DFT results

| Compound | Space group | Case | Method | Remark | Result |
|---|---|---|---|---|---|
| amorphous InGaZnO4 with a surface OH density of 6.9 nm⁻² | - | band of the antisymmetric deformation of SiH3 bonded to O (mixed with the bend of OH bonded to Ga and In; the higher in wavenumber of 2 such; one mode per cell) at the reacting site after the step O-H* + SiH3(NiPr2) → O-SiH3* + HNiPr2, 1.2 nm² surface cell | r²SCAN+rVV10 | one small patch, and a learned potential made the glass; the product may have lower forms | share of the named motion in the band 53 % |
| Si | Fd-3m | V on Si's site at the coherent twin boundary on (111), charge +1 | r²SCAN | the charge may not stay on the guest; the cell has no gap, so the charge may not stay on the guest | magnetic moment of V (on the site nearest the fault plane) 1.30 μB; magnetic moment of V (far from the fault) 1.23 μB |
| amorphous In-Ga oxide (In:Ga = 1:1) | - | O atom (neighbours Ga at 1.90 Å (which has 4 O), Ga at 1.94 Å (4 O), Ga at 2.03 Å (6 O), In at 2.38 Å (6 O); 3.9 Å from the defect) at an O vacancy (charge +2; the missing O was bonded to 3 Ga; nearest metals Ga at 2.2 Å, Ga at 2.2 Å, Ga at 2.8 Å, Ga at 2.9 Å and Ga at 3.5 Å) | r²SCAN ΔSCF | not checked against measurements; a learned potential made the glass; without the cell's charged background, about 0.2 eV higher per unit of positive charge | core-level O 1s binding-energy shift (relative to its element's mean in the defect-free film) 1.12 eV |
| zircon-type ZrSiO4 | - | point defect V_Zr, charge -1, spin 1/2, about C1 symmetry, nucleus: Si with 4 O at 1.58 to 1.66 Å, 3.25 Å from the atom with the most spin | HSE | this charge is never the stable one; the state is in doubt | net spin on the atom (in its Voronoi cell) 0.000 electrons |
| a single Nb adatom at a close-packed step of Rh(100) | - | - | RPBE | - | energy at the step's foot relative to the terrace -0.341 eV |
| GaN | - | Sc_Ga–Zn_Ga complex, charge 0, spin 1/2, about Cs symmetry, nucleus: Ga with 4 N at 1.91 to 1.95 Å, 3.82 Å from the atom with the most spin, mean of 2 alike | DD-PBE0 on HSE06 geometries | the isotropic part lacks core polarization | isotropic ⁶⁹Ga hyperfine coupling a -17.4 MHz; axial ⁶⁹Ga hyperfine coupling b (A∥ = a + 2b) -0.38 MHz |
| SiH2(GeH3)-H + H2O2 + F⁻ in water, oxidation at the Si-H bond (cluster model of SiGe) | - | nonconcerted oxidation, 3 additional explicit H₂O, 1 M preformed etchant complex | ωB97M-V/SMD//B3LYP-D4 | this method missed its lab check | Gibbs energy of the reactant complex relative to the separated reactants (25 °C) 24.7 kJ/mol; Gibbs energy of the first transition state relative to the separated reactants (Si-O forms and 2 H transfers, 25 °C) 76.2 kJ/mol; Gibbs energy of the intermediate relative to the separated reactants (adduct, 25 °C) 71.9 kJ/mol; Gibbs energy of the second transition state relative to the separated reactants (H-O forms, Si-H breaks, O-O breaks and H transfer, 25 °C) 130.5 kJ/mol; Gibbs energy of the product complex relative to the separated reactants (25 °C) -395.3 kJ/mol |
| monoclinic HfO2 | #14 | point defect Rh_i, charge +2, spin 1/2, about Ci symmetry, nucleus: Hf with 7 O at 2.04 to 2.25 Å and 1 Rh at 2.57 Å, 2.57 Å from the atom with the most spin, mean of 2 alike | HSE | hardly checked against measurements for such a metal; the isotropic part lacks core polarization | isotropic ¹⁷⁷Hf hyperfine coupling a -2.57 MHz; axial ¹⁷⁷Hf hyperfine coupling b (A∥ = a + 2b) 0.48 MHz |